2H-MoS2 (P63/mmc) substitutionally doped with germanium to 7.7×10²⁰ cm⁻³ (2.08% of the sulfur sites), bulk layered material, ordered neutral dopants, lattice constants fixed at pristine r2SCAN+rVV10 values, SOC neglected by HSE06 on r2SCAN+rVV10 geometries (remark: not checked against measurements) → separation of the K conduction valley above the conduction band edge in the pristine host 0.001 eV, Δ(E_K − E_CBM) of the conduction valley at K on doping 0.043 eV
2H-MoS2 (P63/mmc) with I on 1% of the S sites (3.7×10²⁰ cm⁻³), bulk layered crystal, periodic array of neutral dopants, at the undoped r2SCAN+rVV10 lattice, no spin-orbit coupling by LAK on r2SCAN+rVV10 geometries (remark: not checked against measurements; its carriers are neither clearly free nor bound) → separation of the K conduction valley above the conduction band edge in the pristine host 0.038 eV
2H-MoS2 (P63/mmc) substitutionally doped with bromine to 3.7×10²⁰ cm⁻³ (1% of the sulfur sites), bulk, supercell with neutral dopants, fixed undoped r2SCAN+rVV10 lattice, Wyckoff site symmetry m, spin-orbit coupling omitted by r2SCAN on r2SCAN+rVV10 geometries (remark: not checked against measurements; another form is close in energy, and other methods may prefer it) → separation of the K conduction valley above the conduction band edge in the pristine host 0.064 eV, Δ(E_K − E_CBM) of the conduction valley at K on doping 0.022 eV